First-principles data

Ge(001)–Al₂O₃ interface, Ge atom (bonded to 1 O at 1.86 Å, 1 F at 2.02 Å and 3 Ge at 2.49 to 2.69 Å; bonded to the added F; 0.2 Å into the Ge from the interface) at a Ge dangling bond (backed by three Ge) with added F (charge 0; 0.1 Å into the amorphous Al2O3 from the interface) in a stack
functional: HSE06 ΔSCF
remark: atoms' shifts narrowly missed their lab check; one small model of the interface; includes a wider rearrangement of the stack
germanium 2p core-electron binding energy relative to its average inside the Ge with the defect absent: 0.81 eV

m-O₂Zr, (Ge(Zr)–Ta(Zr)) defect complex, charge +1, atom: Ge with 6 O at 1.86 to 2.17 Å, part of the defect
functional: HSE06 ΔSCF on r²SCAN geometries
remark: such values missed their lab check
Ge 2p BE shift referenced to the germanium-on-zirconium defect with charge 0: 0.17 eV

Ge(001)–GeO₂ interface, Ge atom (bonded to 3 O at 1.76 Å and 1 Ge at 2.42 Å; 0.3 Å into the amorphous GeO2 from the interface) in a stack
functional: r²SCAN ΔSCF on HSE06 geometries
remark: atoms' shifts narrowly missed their lab check; one small model of the interface; includes this model's interface dipole
Ge 2p chemical shift from the average binding energy in the bulk-like region of the elemental Ge: 1.31 eV

fully strained Si₀.₅Ge₀.₅ on Si(001), Ge atom (bonded to 2 Si at 2.38 to 2.40 Å and 2 Ge at 2.42 to 2.45 Å; 3.8 Å from the defect's centre; 2.1 Å into the Si0.5Ge0.5 from the interface) at a Ge vacancy (charge -1; spin moment 1 μB; 4.9 Å into the Si0.5Ge0.5 from the interface) in a stack
functional: HSE06 ΔSCF
remark: atoms' shifts narrowly missed their lab check; one small model of the interface; the mean of any spin-split line
Ge 2p core-level shift (CLS) referenced to the same atom in the defect-free cell: -0.29 eV

SiO₂/relaxed Si₀.₂₅Ge₀.₇₅(001), Ge atom (bonded to 2 Si at 2.45 to 2.46 Å and 1 Ge at 2.54 Å; 0.0 Å from the defect's centre; 0.7 Å into the Si0.25Ge0.75 from the interface) at a Ge dangling bond (backed by two Si and one Ge) (charge -1; 0.7 Å into the Si0.25Ge0.75 from the interface) in a stack
functional: r²SCAN ΔSCF on HSE06 geometries
remark: atoms' shifts narrowly missed their lab check; one small model of the interface; the alloy is an ordered stand-in
Ge 2p core-level shift (CLS) from the mean binding energy inside the Si₀.₂₅Ge₀.₇₅ in the absence of the defect: -1.15 eV